formula & space group & case & functional & remark & vacuum work function [eV] \\
\hline
Ta5Rh & P4/mmm & (110) surface, 6.9 Å film & DFT (PBEsol) & - & 4.64 \\
Ta2Ge & I4/mcm & (101) surface, 8.0 Å film & r2SCAN meta-GGA & - & 4.03 \\
AgBrCl & - & V_Ag⁰ in a sheet, 36 atoms/cell & HSEsol & doubtful: the run may have ended in a false, metastable or unconverged electronic or spin state & 6.75 \\
Fe4ZnGa & C2/m & (010) surface, 8.1 Å film & DFT (PBEsol) & - & 4.73 \\